{"compound": "K2LiRhH6", "space_group": "Fm-3m, no. 225", "method": "mBEEF", "m_e* [m0]": 0.64}